{"formula": "CSi4", "sg": "C2/m", "case": "C_Si^0 (site 2 of 4), 30-atom simulation cell", "xc": "GFN1-xTB (tight binding)", "density of states within about 0.4 eV of the Fermi energy [states/eV per atom]": 0.083}